Compound & Space group & Case & Theory & Remark & Result \\
\hline
F-terminated m-HfO$_2$(-111) (18.3 F nm⁻²) & - & C atom (bonded to 3 H and O) of intact adsorbed SiMe3(OMe), surface coverage 0.76 nm⁻² & HSE06 ΔSCF on r2SCAN+rVV10 geometries & its lab check passed, but had no case like this; the surface is metastable, as it has a lower form; a bond of the surface opens & core-level C 1s binding energy (from the vacuum level of the adsorbate-free surface, calibrated to one measured line) 293.55 eV \\
α-Al2O3 & R-3c & Ga on Al's site next to Hf on Al's site, in its lowest form at each charge & HSE & not checked against measurements & relaxation volume (charge +1, Fermi level at the valence band top) 13.3 Å³; relaxation volume (charge +1, Fermi level at the conduction band bottom) 21.5 Å³; slope of the formation energy with tensile biaxial strain in the (001) plane (charge +1, Fermi level at the valence band top) -290 meV/%; slope of the formation energy with tensile strain under uniaxial stress along [100] (charge +1, Fermi level at the valence band top) -102 meV/% \\